Computed values

| Formula | System | Theory | Remark | Energy relative to 0.667 rock-salt SrO + 0.333 rock-salt BaO [meV per formula unit] |
|---|---|---|---|---|
| a (110) superlattice of rock-salt SrO and BaO | 2 and 1 cation planes in turn, stress-free | r2SCAN+rVV10 | not checked against measurements | 49.2 |